{"formula": "Ir2CaBa7O12(10-11) surface", "sg": "No. 155", "case": "top layer Ba, then O and, on the other side, top layer O, then 2 Ba", "xc": "r²SCAN", "remark": "The ionisation energy lies outside the usual range, so it may be wrong", "averaged surface energy E_surf [J/m2]": 0.85, "isotropic part of the mean tensile surface stress [N/m]": 0.7}
{"formula": "TeSe5(100) surface", "sg": "No. 5", "case": "top layer 2 Se, then TeSe", "xc": "r²SCAN+rVV10", "averaged surface energy E_surf [J/m2]": 0.19, "isotropic part of the mean tensile surface stress [N/m]": 0.3}
{"formula": "kappa-AlCo3C(100) surface", "case": "top layer Co2C, then CoAl and, on the other side, top layer CoAl, then Co2C", "xc": "r²SCAN", "averaged surface energy E_surf [J/m2]": 2.05, "isotropic part of the mean tensile surface stress [N/m]": 3.2}
{"formula": "Sc3ZrN4", "sg": "Cmmm", "case": "(010) surface, ending in Sc2N2 over ScZrN2 and, on the other side, ending in ScZrN2 over Sc2N2", "xc": "r²SCAN", "averaged surface energy E_surf [J/m2]": 1.47, "isotropic part of the mean tensile surface stress [N/m]": 3.0}